crystal; space group; case; theory; surface energy σ [J m⁻²]
hexagonal KAgF2; P63/mmc, No. 194; (11-24) facet; DFT (r2SCAN); 0.3
tetragonal Sc2GaSi2; P4/mbm, No. 127; (100) facet; DFT (r2SCAN); 1.2
tetragonal Re2Ga3; I4/mmm, No. 139; (110) facet; r2SCAN+rVV10; 1.7
rhombohedral KTaN2; R-3m, No. 166; (10-14) facet; DFT (r2SCAN); 0.6
Sr2HfGeO6; I4/m; (121) surface; DFT (r2SCAN); 1.5
monoclinic Ca10As2S7; C2/m, No. 12; (001) facet; DFT (r2SCAN); 0.7
monoclinic YHfAu6; P21/m, No. 11; (001) facet; DFT (r2SCAN); 1.1
trigonal BiV2Te3I; P3m1, No. 156; (0001) facet; r2SCAN+D4; 0.1